When NiAgIr₆ (P4/mmm) is calculated with r2SCAN-L, the ΔEf is 0.26 eV atom⁻¹.